Compound, Space group, Case, Theory, Remark, Result, experimental value
Ti6In2O, Fm-3m, -, r2SCAN, -, calculated density 6.102 g/cm3; average nearest-neighbor distance ⟨dNN⟩ 2.343 Å; lattice parameter a 8.340 Å; shortest In nearest-neighbor distance 2.950 Å, -
Au1 In1 Sr1, Pnma, "(001)-plane biaxial strain: +2.25%, cell clamped out of plane", WC, -, density of electronic states g(E) within roughly 0.4 eV on either side of the Fermi level 0.519 states/eV per atom, -
21R-silicon carbide, R3m, under +4.5% shear between [1-100] and [11-20], r2SCAN, -, average nearest-neighbor distance ⟨dNN⟩ 1.869 Å; minimum first-shell coordination distance d_min of Si 1.868 Å; longest Si bond length in the first coordination shell 1.904 Å, -
C18H18Cl2N2O2, P-1, under biaxial strain of -3% in the (010) plane, HSE06+D3(BJ), -, calculated Eg (direct) 3.858 eV; hole eff. mass (directional harmonic avg.) 2.862 m_e, -
Hf3 O15 Pb5 Ti2, R3m, under 5 GPa pressure, SevenNet-0+D3(BJ) (machine-learned potential), -, volume per atom 13.1 Å3/atom, -
Hf4FeCuP2, Pm, +2% uniaxial strain along [001], r2SCAN, -, longest Hf bond length in the first coordination shell 3.033 Å; ⟨ε⊥⟩ -0.565 %, -
cesium vanadium trichloride, P63/mmc, -, r2SCAN+rVV10, "doubtful: the run may have ended in a false, metastable or unconverged electronic or spin state", largest local spin magnetic moment μ_spin 1.993 Bohr magnetons, "ordered moment = 1.9 μB (CsNiCl3 type, single crystal, for V, extrapolated to 0 K)"
Ti5 Zr1, Amm2, fixed Ti5Nb cell, vdW-DF2, -, density of electronic states g(E) within roughly 0.2 eV on either side of the Fermi level 1.358 states/eV per atom, -